Calculated properties

When an R-type H-MoTe2 homobilayer with AbA BcB registry (out-of-plane pressure of 0.5 GPa, stacking labeled bottom to top, anions in uppercase) is calculated with r²SCAN+rVV10 (remark: not checked against measurements), the electron transfer from the lower layer to the upper is 1.82 ×10¹² cm⁻². We ran r²SCAN+rVV10 on a 0°-aligned WS2/WS2 bilayer (bottom layer AbA, top layer BcB) (-4% equibiaxial strain, bottom-up stacking notation, uppercase anions) (remark: not checked against measurements) and found that its electron transfer from the lower layer to the upper is 1.17 ×10¹² cm⁻². When a parallel bilayer of MoSe2 in AbA BcB stacking (under a vertical pressure of 1 GPa, sites lettered from the bottom, anions in capitals) is calculated with r²SCAN+rVV10 (remark: not checked against measurements), the electron transfer from the lower layer to the upper is 1.97 ×10¹² cm⁻². We ran r²SCAN+rVV10 on a 0°-aligned MoS2/MoS2 bilayer (bottom layer AbA, top layer BcB) (+4% equibiaxial strain, bottom-up stacking notation, uppercase anions) (remark: not checked against measurements) and found that its electron transfer from the lower layer to the upper is 2.16 ×10¹² cm⁻².